Pca21-phase Hf$_{0.5}$Zr$_{0.5}$O$_{2}$ doped with 12.5% Y and 6.25% Ti (cation-site basis) and containing 3.12% compensating O vacancies (O-site basis), zero external stress, single Hf$_{13}$Zr$_{13}$Y$_{4}$Ti$_{2}$O$_{62}$ SQS cell, lowest-lying free (unconstrained) switching path found, 32-f.u. cell
functional: r2SCAN
remark: not checked against measurements
switching barrier E$_{b}$: 54.3 meV per formula unit

hydroxylated α-Al$_{2}$O$_{3}$(0001) surface with 15.3 bridging OH groups per nm², Mg atom (in C5H5Mg; bonded to 5 C, and to 3 O of the surface) of the adsorbed product of the step O-H* + MgCp2 → O-Mg(C5H5)* + CpH, areal coverage of 0.73 per square nanometer
functional: PBEsol ΔSCF on r2SCAN+rVV10 geometries
remark: not checked against measurements; the product may have lower forms
core-level Mg 2p3/2 binding-energy shift (relative to Mg bonded to 10 C in gaseous MgCp2): -2.84 eV

amorphous InGaZnO_x (In/Ga/Zn molar ratio 3/1/2), O atom (bonded to 1 Ga and 3 Zn at 1.89 to 2.11 Å), quenched sample no. 6, free of defects
functional: LAK on r2SCAN geometries
remark: such values missed their lab check; a learned potential made the glass
¹⁷O quadrupolar coupling constant C_Q: -1.84 MHz

Al$_{7}$BN$_{8}$ (space group Cm, #8), Mg$_\text{i}$ defect, ordered alloy, chemical potentials referenced to the elemental phases
functional: r2SCAN with HSE06 band edges
remark: a lower state may be missing; not checked against measurements
defect formation energy with E$_{F}$ halfway between the VBM and CBM: 1.79 eV
most stable charge state with the Fermi level at midgap: 2 e

Cu (111), bare, tricarbonyl(trimethylenemethane)ruthenium adsorbed on a full inhibitor layer of diethyl sulfide (bound by Et2S → C4H9S* + ½ H2; 2.7 per nm²), less one molecule per cell,, 1.48 nm² periodic slab, gas held at 10 Pa
functional: transition-state theory on optB88-vdW//r2SCAN+rVV10
remark: not checked against measurements; the inhibitors move aside, over an unknown barrier; with estimated vibrations
log10 of the equilibrium fractional coverage by the intact molecule at 250 °C, ignoring reactions: -10.5

Ta(NH)F5 adsorbed on N-terminated ε-TaN(10-11)
functional: rev-vdW-DF2
remark: some starts fell apart, so it may be short-lived
shortest Ta(adsorbate)–Ta(surface) bond length: 3.18 angstrom
minimum adsorbate–surface F–Ta distance: 2.08 angstrom
minimum adsorbate–surface N–Ta distance: 2.16 angstrom
longest Ta–F bond in the adsorbed species: 2.31 angstrom
Ta–N bond distance in the adsorbate: 2.02 angstrom
N–H bond distance in the adsorbate: 1.03 angstrom

RhAl(110), CsCl structure type, smooth bare surface, surface cell area 100 Å²
functional: r2SCAN
top interlayer relaxation Δd$_{12}$ (negative = contraction): -0.1 %

HCl/Ge(111):H, with each top-layer Ge bonded to a single H, coverage 0.80 × 10¹⁴ cm⁻², molecular state
functional: r2SCAN+rVV10
Q$_{Bader}$(adsorbate), net: -0.03 e
vacuum level shift ΔE$_{vac}$ due to adsorption: 0.28 eV

elementary step cyclo[C(CH$_{2}$CH$_{3}$)(O)CHCHCHCHCH]* → cyclo[C(CH$_{2}$CH$_{3}$)(O)CHCCHCHCH]* + H* on the Ru(0001) surface
functional: rev-vdW-DF2
remark: not checked against measurements
reaction energy with each species adsorbed separately: 0.30 eV

rutile TiO2 with 1 Ca for Ti and 1 O vacancy in 16 formula units, lowest arrangement found, stress-free, space group Fmm2
functional: PBEsol
remark: not checked against measurements; the rutile cell can't hold a distortion that may lower it
lowest zone-center optical phonon frequency of the 47-atom cell without LO-TO splitting: 53 cm⁻¹
highest long-wavelength optical phonon frequency (47-atom cell, no longitudinal-transverse splitting): 835 cm⁻¹

CH$_{3}$CH(CH$_{3}$)NH$_{2}$ adsorbed on the Ni/Si termination of NiSi(111)
functional: detailed balance with unit sticking on optB88-vdW//rev-vdW-DF2
remark: the same calculation in rev-vdW-DF2 missed its lab check on binding energies
log10 of the rate constant for desorption in s⁻¹ at 200 °C: 1.2
log10 of the rate constant for desorption in s⁻¹ at 300 °C: 3.9
log10 of the rate constant for desorption in s⁻¹ at 400 °C: 5.8

FeOCl$_{2}$ → FeOCl + Cl (gas phase)
functional: r2SCAN-D4//ωB97X-D3(BJ)
remark: not checked against measurements; the double hybrid and the other functionals disagree; a ground state's spin is unsure
dissociation energy at 0 K: 2.90 eV

Ge dangling bond (backed by two Si and one Ge) with added H near the interface of SiO2 on relaxed Si0.75Ge0.25(001), 1.4 angstroms inside the Si$_{0.75}$Ge$_{0.25}$ from interface 1
functional: HSE06
remark: one site in one model; a lower structure may be missing; this method missed its lab check
energy change upon passivation, with atoms supplied by or released as H$_{2}$ molecules and the Fermi energy at the center of the Si$_{0.75}$Ge$_{0.25}$ bandgap (negative when exothermic): -0.77 eV

an adlayer of AlF on Mo(110), 1.12 nm² cell
functional: r2SCAN+rVV10//rev-vdW-DF2
remark: not checked against measurements; lies above a mixture of thinner and denser layers in rev-vdW-DF2
mean adsorption energy (per adsorbate, negative for favorable adsorption) at a surface density of 3.6 nm⁻²: -3.49 eV
mean adsorption energy (per adsorbate, negative for favorable adsorption) at a surface density of 5.3 nm⁻²: -3.47 eV
mean adsorption energy (per adsorbate, negative for favorable adsorption) at a surface density of 8.9 nm⁻²: -3.54 eV
mean adsorption energy (per adsorbate, negative for favorable adsorption) at a surface density of 11.6 nm⁻²: -3.49 eV
mean adsorption energy (per adsorbate, negative for favorable adsorption) at a surface density of 12.5 nm⁻²: -3.46 eV

amorphous Si$_{3}$N$_{4}$, surface groups: 4.3 NH$_{2}$/nm² + 4.3 NH/nm², reaction RuCpEt(CO)2 → Ru(C5H5)Et(CO)* + CO (RuCpEt(CO)2 = dicarbonyl(cyclopentadienyl)(ethyl)ruthenium) at a full inhibitor layer of acetic acid (bound by AcOH + NH2* → C2H3O2* + NH3; 4.3 per nm²), 1.16 nm² periodic slab, gas held at 10 Pa
functional: transition-state theory on r2SCAN+rVV10
remark: not checked against measurements; a higher saddle may lie on the way; its edge-sharing tetrahedra may be unusually reactive; no saddle was found; one patch of a glass that a learned potential made; the products lie above the transition state; the slab has a lower form; with estimated vibrations
log10 of the net turnover frequency in s⁻¹ at 150 °C, neglecting competing reactions: -29.4
log10 of the net turnover frequency in s⁻¹ at 250 °C, neglecting competing reactions: -24.3
log10 of the net turnover frequency in s⁻¹ at 350 °C, neglecting competing reactions: -20.7

bare Co(0001), reacted SiH2I2 (split into SiH (on Co), H (on Co) and 2 × I (on Co)), coverage 1.19 per nm²
functional: r2SCAN on r2SCAN+rVV10 geometries
remark: other products may be lower
work function of the adsorbate-covered surface: 4.33 eV

Cl⁻ formation from gaseous CrCl$_{4}$ by electron-induced ion-pair dissociation, leaving CrCl$_{3}$⁺
functional: ωB97M-V//ωB97X-D3(BJ)
remark: not checked against measurements
thermochemical threshold E$_{th}$(0 K): 9.13 eV

Ru(0001)/a-SiO$_{2}$/Ru(0001) stack with 1.1 extra O atoms per nm², Si atom (bonded to 4 O at 1.61 to 1.65 Å; 2.7 Å into the amorphous SiO2 from the electrode's outer plane) in a stack
functional: r2SCAN ΔSCF
remark: atoms' shifts narrowly missed their lab check; one small model of the interface; the shift's zero is unsure by a few tenths of an eV; the frozen core made Si's shifts 12% too large in test molecules
Si 2p CLS vs. mean BE in a-SiO$_{2}$ at 3–5.5 Å from the metal: -1.64 eV

gas-phase reaction LaEt3 + NH3 → LaEt2(NH2) + C2H6
functional: ωB97M(2)//PBE0-D3(BJ)
remark: not checked against measurements
enthalpy of reaction at 298 K: -112.6 kJ mol⁻¹

ScCu$_{2}$ (space group I4/mmm, #139)
functional: PBEsol
a: 3.251 angstrom
cell length c: 8.246 angstrom

CoSi (space group P213), off-center H on Co's site
functional: r2SCAN + defect scattering theory
remark: not checked against measurements; only the initial slope, as a whole at.% may add far less; may not be converged with the cell's size
specific residual resistivity (dilute limit): 338 μΩ cm per at.%

gaseous MoPhF5⁻, doublet, anion of: pentafluoro(phenyl)molybdenum
functional: ωB97X-D3(BJ)
Hirshfeld charge q(Mo): 0.88 e
Hirshfeld charge on the phenyl ligand: -0.41 e
algebraically smallest Hirshfeld charge of an individual fluorine atom: -0.36 e
most positive stockholder (Hirshfeld) charge of any F atom: -0.25 e
net Hirshfeld spin population at the Mo site: 0.81
Hirshfeld spin population on the phenyl ligand: 0.02

amorphous SiO$_{2}$ with 1.4 free OH groups per square nanometre, ligand transfer O* + Hhfac → O-H* + hfac*, which hands hfac to a top Si atom (originally bonded to 4 O), simulation cell with a 1.45 nm² cross-section parallel to the surface
functional: ωB97M-V//r2SCAN+rVV10
remark: not checked against measurements; one patch of a glass that a learned potential made; other bonds change too; the site is in a strained three-membered ring; the surface is metastable, as it has a lower form
E(product) − E(separated reactants): -1.46 eV

otherwise clean Si(001)-2×1, with one Sb atom just under the site, reaction Cl* + H* → HCl(g) (recombinative desorption) at the two atoms of one dimer (Si-Cl and Si-H), 2.36 nm² cell
functional: r2SCAN+rVV10
ZPE(separated products) − ZPE(initial state): -0.09 eV

gas-phase electron-impact dissociative ionization e + Co(CO)(NO)(N$_{2}$) → Co(CO)(N$_{2}$)⁺ + NO + 2e
functional: PBE0-D3(BJ)//ωB97X-D3(BJ)
remark: not checked against measurements
thermochemical threshold E$_{th}$(0 K): 8.41 eV

gas-phase dissociation CH2tBu → CH3C(CH)(CH3)2 + H, parent molecule: neopentyl radical
functional: ωB97M-V//ωB97X-D3(BJ)
remark: not checked against measurements; a ground state's spin is unsure
dissociation energy at 0 K: 4.62 eV

aqueous cleavage of the Si-O bond of SiF2-O in the ring SiF2O(SiH2O)3 (a cluster model of SiO2) by HF with H3O⁺, 3 additional explicit water molecules, 1 M preassociated etchant, associative pathway
functional: PBE0-D3(BJ)/SMD//B3LYP-D4
remark: this method missed its lab check
overall free-energy barrier ΔG‡ (25 °C, largest climb from the reactants or any earlier minimum): 60.1 kJ mol⁻¹
common logarithm of the transition-state theory (TST) rate per bond per second with 1 molar pre-associated etchant at 25 °C: 2.3

isolated neutral Xe–Pb diatomic system, zero of energy at infinitely separated atoms, lowest electronic state obtained
functional: scalar-relativistic CCSD(T)
remark: not checked against measurements; lacks spin-orbit coupling, which matters here
interaction energy ΔE$_{int}$ at 2 Å: 10.45 eV
interaction energy ΔE$_{int}$ at 2.2 Å: 5.240 eV
interaction energy ΔE$_{int}$ at 2.4 Å: 2.538 eV
interaction energy ΔE$_{int}$ at 2.6 Å: 1.147 eV
interaction energy ΔE$_{int}$ at 2.8 Å: 0.450 eV
interaction energy ΔE$_{int}$ at 3 Å: 0.117 eV

gas-phase dissociative ionization e⁻ + InMe(OSiH3) → InMe⁺ + SiH3O + 2 e⁻
functional: B2GP-PLYP-D3(BJ)//ωB97X-D3(BJ)
remark: not checked against measurements
thermochemical threshold E$_{th}$(0 K): 10.14 eV

C (space group Fd$\bar{3}$m, #227), Li$_\text{i}$ defect, charge state -1
functional: PBEsol
remark: from a small supercell, whose images affect the defect strongly
d(Li–C) to the closest C atom: 1.61 angstrom
bond-stretching force constant k between Li and its nearest C neighbor: 17.0 eV/Å²
interatomic distance r_Li–C (2nd nearest C): 1.63 angstrom
radial Li–C force constant k$_{r}$ (2nd closest neighbouring C atom): 16.6 eV/Å²
d(Li–C) for the 3rd–5th nearest C atoms: 1.73 angstrom
Li–C stretching force constant for the 3rd to 5th nearest C atoms: 10.3 eV/Å²

W (110), bare, 1-hexyne adsorbed, cell footprint 1.13 nm²
functional: transition-state theory on optB88-vdW//r2SCAN+rVV10
remark: not checked against measurements
Arrhenius parameter E$_{a}$ of molecular desorption at 250 °C: 4.42 eV
log10 of the first-order rate constant for molecular desorption in s⁻¹ at 150 °C: -33.3
log10 of the first-order rate constant for molecular desorption in s⁻¹ at 250 °C: -23.2
log10 of the first-order rate constant for molecular desorption in s⁻¹ at 350 °C: -16.4
log10 of the first-order rate constant for molecular desorption in s⁻¹ at 450 °C: -11.5

polar orthorhombic (Pca21) Hf0.5Zr0.5O2 with Si on 6.25% of the cation sites, clamped to the polar phase's (111) plane at -1% biaxial strain, in its own lowest orientation, one quasi-random Hf15Zr15Si2O64 cell
functional: LDA
remark: not checked against measurements
energy relative to the polar orthorhombic Pca2_1 film: 0.0 meV per formula unit